Computed values

We ran hybrid DFT (HSE06) on wurtzite GaN with 33.3% La on the cation sublattice (0 GPa, Ga32La16N48 quasirandom supercell, single configuration, one polar domain) (remark: not checked against measurements) and found that its elastic stiffness coefficient c11 (Voigt notation) is 184 GPa, its elastic stiffness coefficient c12 (Voigt notation) is 100 GPa, its elastic stiffness coefficient c13 (Voigt notation) is 99 GPa, its elastic stiffness coefficient c33 (Voigt notation) is 215 GPa and its elastic stiffness coefficient c44 (Voigt notation) is 40 GPa.
When polar orthorhombic (Pca21) ZrO2 with Al on 6.25% of the cation sites and compensating vacancies on 1.56% of the O sites ((111) film at 0% biaxial strain, one quasi-random Zr30Al2O63 cell, single domain, axis 1 the long one and 3 along the polarization as counted from fluorite) is calculated with DFT (r2SCAN) (remark: not checked against measurements), the elastic stiffness coefficient c11 (Voigt notation) is 296 GPa, the elastic stiffness coefficient c22 (Voigt notation) is 379 GPa, the elastic stiffness coefficient c33 (Voigt notation) is 389 GPa, the elastic stiffness coefficient c23 (Voigt notation) is 132 GPa, the elastic stiffness coefficient c13 (Voigt notation) is 94 GPa and the elastic stiffness coefficient c12 (Voigt notation) is 118 GPa.
When wurtzite Al0.75Sc0.25N with 4.17% La on the cation sublattice (0 GPa, Al34Sc12La2N48 quasirandom supercell, single configuration, one polar domain) is calculated with DFT-PBEsol (remark: not checked against measurements), the elastic stiffness coefficient c11 (Voigt notation) is 285 GPa, the elastic stiffness coefficient c12 (Voigt notation) is 140 GPa, the elastic stiffness coefficient c13 (Voigt notation) is 122 GPa, the elastic stiffness coefficient c33 (Voigt notation) is 228 GPa and the elastic stiffness coefficient c44 (Voigt notation) is 86 GPa.
When polar o-ZrO2 with 12.5% of the cations replaced by La and 3.12% of the O sites left vacant as compensation ((111) film with ε_xx = ε_yy = 0% in the film plane, one quasirandom Zr28La4O62 supercell, monodomain, index 1 for the long axis, index 3 for the polarization direction relative to fluorite) is calculated with r²SCAN+rVV10 (remark: not checked against measurements; the polar phase is strongly distorted), the elastic stiffness coefficient c11 (Voigt notation) is 299 GPa, the elastic stiffness coefficient c22 (Voigt notation) is 373 GPa, the elastic stiffness coefficient c33 (Voigt notation) is 361 GPa, the elastic stiffness coefficient c23 (Voigt notation) is 134 GPa, the elastic stiffness coefficient c13 (Voigt notation) is 100 GPa and the elastic stiffness coefficient c12 (Voigt notation) is 122 GPa.
We ran r²SCAN+rVV10 on Pca2₁ ZrO2 with 12.5% Sn on the cation sites (mechanically free, single Zr28Sn4O64 SQS, monodomain, long axis as 1, polarization as 3, sign of P taken from the fluorite reference) (remark: not checked against measurements) and found that its elastic stiffness coefficient c11 (Voigt notation) is 269 GPa, its elastic stiffness coefficient c22 (Voigt notation) is 368 GPa, its elastic stiffness coefficient c33 (Voigt notation) is 349 GPa, its elastic stiffness coefficient c23 (Voigt notation) is 106 GPa, its elastic stiffness coefficient c13 (Voigt notation) is 53 GPa and its elastic stiffness coefficient c12 (Voigt notation) is 101 GPa.
When Pca2₁ ZrO2:N (3.12% anion-site substitution, 1.56% of O sites vacant for charge compensation) (single-domain (001)-oriented film, -2% biaxial strain, Zr32O61N2 supercell, axis 1 along the long axis, axis 3 along the polarization referenced to fluorite) is calculated with DFT (LDA) (remark: not checked against measurements), the elastic stiffness coefficient c11 (Voigt notation) is 449 GPa, the elastic stiffness coefficient c22 (Voigt notation) is 400 GPa, the elastic stiffness coefficient c33 (Voigt notation) is 425 GPa, the elastic stiffness coefficient c23 (Voigt notation) is 159 GPa, the elastic stiffness coefficient c13 (Voigt notation) is 153 GPa and the elastic stiffness coefficient c12 (Voigt notation) is 214 GPa.
We ran DFT-PBEsol on cation–anion codoped Pca2₁ Hf0.5Zr0.5O2 (La on 3.12% of cation sites, F on 1.56% of anion sites) (mechanically free, single Zr16Hf15LaO63F SQS, monodomain, long axis as 1, polarization as 3, sign of P taken from the fluorite reference) (remark: not checked against measurements) and found that its elastic stiffness coefficient c11 (Voigt notation) is 360 GPa, its elastic stiffness coefficient c22 (Voigt notation) is 378 GPa, its elastic stiffness coefficient c33 (Voigt notation) is 365 GPa, its elastic stiffness coefficient c23 (Voigt notation) is 129 GPa, its elastic stiffness coefficient c13 (Voigt notation) is 112 GPa and its elastic stiffness coefficient c12 (Voigt notation) is 146 GPa.
When Mg-Si co-doped wurtzite GaN with 4.17% Mg and 4.17% Si on the cation sites (0 GPa, Ga44Mg2Si2N48 quasirandom supercell, single configuration, one polar domain) is calculated with r²SCAN+rVV10 (remark: not checked against measurements), the elastic stiffness coefficient c11 (Voigt notation) is 360 GPa, the elastic stiffness coefficient c12 (Voigt notation) is 135 GPa, the elastic stiffness coefficient c13 (Voigt notation) is 98 GPa, the elastic stiffness coefficient c33 (Voigt notation) is 396 GPa and the elastic stiffness coefficient c44 (Voigt notation) is 96 GPa.
We ran r²SCAN+rVV10 on polar o-ZrO2 with 6.25% of the cations replaced by Sr and 3.12% of the O sites left vacant as compensation ((111) film with ε_xx = ε_yy = 0% in the film plane, one quasirandom Zr30Sr2O62 supercell, monodomain, index 1 for the long axis, index 3 for the polarization direction relative to fluorite) (remark: not checked against measurements) and found that its elastic stiffness coefficient c11 (Voigt notation) is 339 GPa, its elastic stiffness coefficient c22 (Voigt notation) is 334 GPa, its elastic stiffness coefficient c33 (Voigt notation) is 340 GPa, its elastic stiffness coefficient c23 (Voigt notation) is 112 GPa, its elastic stiffness coefficient c13 (Voigt notation) is 108 GPa and its elastic stiffness coefficient c12 (Voigt notation) is 134 GPa.
When Li-Ga co-doped wurtzite ZnO with 4.17% Li and 4.17% Ga on the cation sites (0 GPa, Zn44Li2Ga2O48 quasirandom supercell, single configuration, one polar domain) is calculated with DFT (LDA) (remark: not checked against measurements), the elastic stiffness coefficient c11 (Voigt notation) is 213 GPa, the elastic stiffness coefficient c12 (Voigt notation) is 131 GPa, the elastic stiffness coefficient c13 (Voigt notation) is 115 GPa, the elastic stiffness coefficient c33 (Voigt notation) is 227 GPa and the elastic stiffness coefficient c44 (Voigt notation) is 38 GPa.
We ran DFT (LDA) on wurtzite AlN with Be on 4.17% of the cation sites and Si on 4.17% of the cation sites (stress-free, one quasi-random Al44Be2Si2N48 cell, single domain) (remark: not checked against measurements) and found that its elastic stiffness coefficient c11 (Voigt notation) is 398 GPa, its elastic stiffness coefficient c12 (Voigt notation) is 143 GPa, its elastic stiffness coefficient c13 (Voigt notation) is 112 GPa, its elastic stiffness coefficient c33 (Voigt notation) is 373 GPa and its elastic stiffness coefficient c44 (Voigt notation) is 117 GPa.
When wurtzite GaN with Gd on 33.3% of the cation sites ((0001) film at +3% biaxial strain, one quasi-random Ga32Gd16N48 cell, single domain) is calculated with DFT (LDA) (remark: not checked against measurements), the elastic stiffness coefficient c11 (Voigt notation) is 211 GPa, the elastic stiffness coefficient c12 (Voigt notation) is 107 GPa, the elastic stiffness coefficient c13 (Voigt notation) is 106 GPa, the elastic stiffness coefficient c33 (Voigt notation) is 206 GPa and the elastic stiffness coefficient c44 (Voigt notation) is 70 GPa.